First-principles data

the titanium vanadium sulfide TiVS<sub>3</sub> (R-3) was studied in r²SCAN, where its K<sub>0</sub> equals 68 GPa.
Within r²SCAN+rVV10, ordered InTe<sub>0.5</sub>Se<sub>0.5</sub> (P-6m2) is found to have a K<sub>0</sub> of 25 GPa.
Experiment gives Na2SO4 (thenardite, Fddd) a bulk modulus of 43.4 GPa (single crystal, 298 K, adiabatic). disodium sulfate (Pnma) was studied in r²SCAN+rVV10, where its K<sub>0</sub> equals 51 GPa.
Within r²SCAN, the Mg-Mn-Ni compound Mg<sub>3</sub>MnNi<sub>2</sub> (Fd-3m) is found to have a K<sub>0</sub> of 76 GPa.
the manganese chromium oxide MnCr<sub>2</sub>O<sub>8</sub> (P-1) was studied in r²SCAN+U, where its K<sub>0</sub> equals 23 GPa.
the Ni-Cu compound Ni<sub>5</sub>Cu<sub>6</sub> (C2/m) was studied in r²SCAN, where its K<sub>0</sub> equals 186 GPa.
Within r²SCAN, Sc3Se4 (Cmmm) is found to have a K<sub>0</sub> of 66 GPa.
Within r²SCAN+rVV10, the Ca-Mg-Sn compound Ca<sub>3</sub>Mg<sub>4</sub>Sn<sub>4</sub> (Immm) is found to have a K<sub>0</sub> of 46 GPa.